compound & system & method & remark & thermochemical threshold at 0 K [eV] \\
\hline
the gas-phase dissociative ionization e⁻ + mmp → CH3OCH2C(O)CH3 + CH3⁺ + 2 e⁻ & parent molecule: 1-methoxy-2-methyl-2-propoxyl radical & CCSD(T)//ωB97X-D3(BJ) & not checked against measurements & 9.99 \\
the gas-phase dissociative ionization e⁻ + SiHFI2 → SiHFI + I⁺ + 2 e⁻ & - & CCSD(T)//ωB97X-D3(BJ) & not checked against measurements & 13.38 \\